Simulation summary

According to PET-OMat-S (machine-learned potential), a neutral In vacancy (V_In) (site 5 of 5) in In5AlAs2Sb4 in Pmm2 (24-atom simulation cell, with respect to the elemental phases) (remark: doubtful) has a defect formation enthalpy ΔH_f of 0.18 eV. At the HSE06 level, a neutral Sn vacancy (V_Sn) in K2NbSnO6 in Fm-3m (40-atom simulation cell, with respect to the elemental phases) (remark: doubtful: it includes the strain energy of another functional's geometry) shows a defect formation enthalpy ΔH_f of 7.24 eV. At the r2SCAN level, neutral Ir on the Ag site (Ir_Ag) in Sc4Ir3Ag in R-3m (32-atom simulation cell, with respect to the elemental phases) shows a defect formation enthalpy ΔH_f of -1.44 eV. At the PBEsol level, a neutral Sb vacancy (V_Sb) (site 7 of 8) in InGa6AlSb8 in P1 (32-atom simulation cell, with respect to the elemental phases) shows a defect formation enthalpy ΔH_f of 2.68 eV. At the optB88-vdW level, a neutral O vacancy (V_O) (site 2 of 5) in γ-lead tetragermanate (28-atom simulation cell, with respect to the elemental phases) (remark: doubtful: it includes the strain energy of another functional's geometry) shows a defect formation enthalpy ΔH_f of 3.15 eV. According to SevenNet-0 (machine-learned potential), neutral Se on the Te site (Se_Te) (site 3 of 5) in CdZn5SeTe5 in P3m1 (36-atom simulation cell, with respect to the elemental phases) has a defect formation enthalpy ΔH_f of -0.31 eV. At the HSE06 level, a neutral Pd vacancy (V_Pd) in half-Heusler TiPdGe (48-atom simulation cell, with respect to the elemental phases) (remark: doubtful: it includes the strain energy of another functional's geometry) shows a defect formation enthalpy ΔH_f of 2.68 eV. At the PET-OMat-S (machine-learned potential) level, a neutral Xe interstitial (Xe_i) in BaIrP in P2_13 (48-atom simulation cell, with respect to the elemental phases) shows a defect formation enthalpy ΔH_f of 6.75 eV. According to r2SCAN, a neutral B vacancy (V_B) in Ti2TaB6 in P-31m (27-atom simulation cell, with respect to the elemental phases) has a defect formation enthalpy ΔH_f of 1.81 eV. At the r²SCAN+SOC level, neutral Te on the S site (Te_S) (site 3 of 3) in a sheet of Hf2S3Te (36-atom simulation cell, with respect to the elemental phases) (remark: doubtful: it includes the strain energy of another functional's geometry) shows a defect formation enthalpy ΔH_f of 1.33 eV. According to PBEsol, a neutral Al vacancy (V_Al) (site 2 of 2) in In2AlN3 in P3m1 (36-atom simulation cell, with respect to the elemental phases) has a defect formation enthalpy ΔH_f of 8.06 eV. At the r2SCAN level, a neutral Hf vacancy in HfSbTe in C2/m (30-atom cell, from the pure elements) shows a defect formation enthalpy ΔH_f of 3.65 eV. At the r²SCAN+D3(BJ) level, a neutral Te vacancy (V_Te) (site 1 of 12) in BiInSb6Te12 in P1 (40-atom simulation cell, with respect to the elemental phases) shows a defect formation enthalpy ΔH_f of 1.70 eV. At the r²SCAN+SOC level, the neutral P self-interstitial (P_i) in BaPdP in P2_13 (24-atom simulation cell, with respect to the elemental phases) (remark: doubtful: it includes the strain energy of another functional's geometry) shows a defect formation enthalpy ΔH_f of 1.43 eV. At the PBEsol level, a neutral Co vacancy (V_Co) (next to 4 Co, 2 Nb, 4 Ru and 2 Ta) in Ta2NbRu4Co5 in Pm (24-atom simulation cell, with respect to the elemental phases) shows a defect formation enthalpy ΔH_f of 2.21 eV. At the r2SCAN level, the neutral Fe self-interstitial (Fe_i) in BaOsFeO6 in P312 (27-atom simulation cell, with respect to the elemental phases) (remark: doubtful: the reference from which the result counts may be unsound) shows a defect formation enthalpy ΔH_f of -0.92 eV. At the PBEsol level, a neutral Pt vacancy (V_Pt) (site 1 of 4) in MnPt9Sn2 in P4/mmm (24-atom simulation cell, with respect to the elemental phases) shows a defect formation enthalpy ΔH_f of 2.21 eV. At the PBEsol level, a neutral Fe vacancy in MnFeAl2 in Cmcm (32-atom cell, from the pure elements) shows a defect formation enthalpy ΔH_f of 1.33 eV. According to AM05, a neutral Li interstitial (Li_i) in BaMg2As2 in I4/mmm (45-atom simulation cell, with respect to the elemental phases) (remark: doubtful: it includes the strain energy of another functional's geometry) has a defect formation enthalpy ΔH_f of 0.85 eV. According to HSE06, a neutral In vacancy (V_In) (next to 3 S) in In6Se3S2 in C2/m (33-atom simulation cell, with respect to the elemental phases) (remark: doubtful: it includes the strain energy of another functional's geometry) has a defect formation enthalpy ΔH_f of 0.28 eV. According to HSE06, neutral In on the Bi site (In_Bi) in In9SnBi2 in P4/mmm (24-atom simulation cell, with respect to the elemental phases) (remark: doubtful: it includes the strain energy of another functional's geometry) has a defect formation enthalpy ΔH_f of -0.14 eV. According to r2SCAN, the neutral Ba self-interstitial (Ba_i) in Ba2IrO6 in Fm-3m (72-atom simulation cell, with respect to the elemental phases) (remark: doubtful) has a defect formation enthalpy ΔH_f of -4.92 eV. According to PBEsol, a neutral Mg vacancy in MgZn2S3 in I-4m2 (30-atom cell, from the pure elements) has a defect formation enthalpy ΔH_f of 5.50 eV. According to PET-OMAD-S (machine-learned potential), a neutral H interstitial (H_i) in ZrIr7 in Fm-3m (32-atom host supercell, Ir-rich regime) has a defect formation enthalpy ΔH_f of 0.50 eV. According to r2SCAN, a neutral As vacancy (V_As) in Sc5Si2As in Fmmm (32-atom simulation cell, with respect to the elemental phases) has a defect formation enthalpy ΔH_f of 4.72 eV. According to r2SCAN, a neutral P vacancy (3-fold site) in Sc2Ni12P7 in P-6 (42-atom cell, from the pure elements) has a defect formation enthalpy ΔH_f of 1.83 eV. According to MACE-MPA-0 (machine-learned potential), the neutral O self-interstitial (O_i) in Ca4La2As3O2 in I4/mmm (44-atom simulation cell, with respect to the elemental phases) has a defect formation enthalpy ΔH_f of -4.92 eV. According to r²SCAN+D3(BJ)-ATM, a neutral V vacancy (site 3 of 6) in V16SiC4 in C2/m (42-atom cell, from the pure elements) has a defect formation enthalpy ΔH_f of 2.05 eV. At the PBEsol level, a neutral O vacancy (V_O) (next to 1 Hf and 2 Sn) in HfSnO4 in I-4m2 (30-atom simulation cell, with respect to the elemental phases) shows a defect formation enthalpy ΔH_f of 4.41 eV. At the PBEsol level, the neutral Zn self-interstitial (Zn_i) in Sr2AgZn4Ga3 in P-4m2 (30-atom simulation cell, with respect to the elemental phases) shows a defect formation enthalpy ΔH_f of 1.36 eV. At the PET-OMAD-S (machine-learned potential) level, a neutral Pt vacancy (V_Pt) (site 2 of 5) in Mg3Pt12Ag in P4/mmm (32-atom simulation cell, with respect to the elemental phases) shows a defect formation enthalpy ΔH_f of 1.43 eV. According to HSE06, the neutral Pt self-interstitial (Pt_i) in Sr2Pt3Sn in R-3m (24-atom simulation cell, with respect to the elemental phases) (remark: doubtful: it includes the strain energy of another functional's geometry) has a defect formation enthalpy ΔH_f of 3.02 eV.